scalar-relativistic r2SCAN run on single gas-phase pair of neutral Ru and Re atoms, lowest state found, positive when the dipole vector (− to +) points toward Re finished: μ at 0.8 Å separation = 0.20 D, μ at 0.9 Å separation = 0.07 D, μ at 1 Å separation = -0.12 D, μ at 1.1 Å separation = -0.22 D, μ at 1.2 Å separation = -0.35 D, μ at 1.3 Å separation = -0.29 D
ωB97M-V without VV10//ωB97X-D3(BJ) run on gaseous SiF3(NH3), name: amminetrifluorosilicon finished: molecular dipole moment = 5.85 D
PBE0-D3(BJ) run on gaseous OCHCHCO finished: permanent dipole moment = 2.47 D, energy of the highest occupied molecular orbital (HOMO) = -7.80 eV, calculated HOMO/LUMO gap, ΔE(H-L) = 5.93 eV, ZPVE = 113.0 kJ mol⁻¹, S° at 298 K = 295 J/(mol K)
PBE0-D3(BJ) run on gaseous [GaMe2(NH2)]2 finished: dipole moment μ = 0.01 D, HOMO eigenvalue = -7.21 eV, calculated HOMO-LUMO separation = 6.71 eV, E_ZPE = 521.8 kJ mol⁻¹, standard molar entropy S°_m(298 K) = 502 J/(mol K), harmonic wavenumber of the strongest infrared band = 819 cm^-1
ωB97M-V without VV10//ωB97X-D3(BJ) run on gaseous SiMe3(iPr), name: isopropyltrimethylsilane finished: molecular dipole moment = 0.12 D
ωB97M-V without VV10//ωB97X-D3(BJ) run on gaseous BCl3(OH2), name: aquatrichloroboron finished: molecular dipole moment = 4.74 D
scalar-relativistic r2SCAN run on an isolated pair of neutral Fe and Sb atoms, lowest electronic state found, positive if the Sb end is positive finished: μ at 0.3 Å separation = 1.98 D, μ at 0.35 Å separation = 0.78 D, μ at 0.4 Å separation = 1.58 D, μ at 0.45 Å separation = 2.25 D, μ at 0.5 Å separation = -1.27 D, μ at 0.6 Å separation = -1.85 D
scalar-relativistic r2SCAN run on single gas-phase pair of neutral Al and Ni atoms, lowest state found, positive when the dipole vector (− to +) points toward Ni finished: μ at 1.1 Å separation = -0.79 D, μ at 1.2 Å separation = -0.84 D, μ at 1.3 Å separation = -0.71 D, μ at 1.4 Å separation = -0.52 D, μ at 1.5 Å separation = -0.32 D, μ at 1.6 Å separation = -0.13 D
ωB97M-V without VV10//ωB97X-D3(BJ) run on gaseous Ru(EtCp)(dmpd), name: (2,4-dimethylpentadienyl)(ethylcyclopentadienyl)ruthenium (DER) finished: molecular dipole moment = 1.03 D
scalar-relativistic r2SCAN run on single gas-phase pair of neutral Mn and Hg atoms, lowest state found, positive when the dipole vector (− to +) points toward Hg finished: μ at 1.3 Å separation = 0.01 D, μ at 1.4 Å separation = -0.39 D, μ at 1.5 Å separation = 0.10 D, μ at 1.6 Å separation = -0.64 D, μ at 1.8 Å separation = -0.64 D, μ at 2 Å separation = -0.70 D
ωB97X-D3(BJ) run on gaseous CH3OH finished: molecular dipole moment = 1.78 D
PBE0-D3(BJ) run on gaseous LaCp2(NHMe) finished: dipole moment μ = 1.62 D, HOMO eigenvalue = -5.92 eV, calculated HOMO-LUMO separation = 4.75 eV, E_ZPE = 575.0 kJ mol⁻¹, standard molar entropy S°_m(298 K) = 510 J/(mol K), harmonic wavenumber of the strongest infrared band = 781 cm^-1
ωB97X-D3(BJ) run on gaseous NiH(CH2CHCH2) finished: molecular dipole moment = 2.23 D
PBE0-D3(BJ) run on gaseous [MoBr4]2 (remark: a ground state's spin is unsure) finished: dipole moment μ = 0.12 D, HOMO eigenvalue = -7.29 eV, calculated HOMO-LUMO separation = 3.13 eV, E_ZPE = 20.9 kJ mol⁻¹, standard molar entropy S°_m(298 K) = 640 J/(mol K), harmonic wavenumber of the strongest infrared band = 274 cm^-1
scalar-relativistic r2SCAN run on an isolated pair of neutral Ru and Pd atoms, lowest electronic state found, positive if the Pd end is positive finished: μ at 0.8 Å separation = -2.02 D, μ at 0.9 Å separation = -2.21 D, μ at 1 Å separation = -2.33 D, μ at 1.1 Å separation = -0.84 D, μ at 1.2 Å separation = -1.03 D, μ at 1.3 Å separation = -0.92 D
ωB97M-V without VV10//ωB97X-D3(BJ) run on gaseous SiCl2(NH2), name: amidodichlorosilicon finished: molecular dipole moment = 2.63 D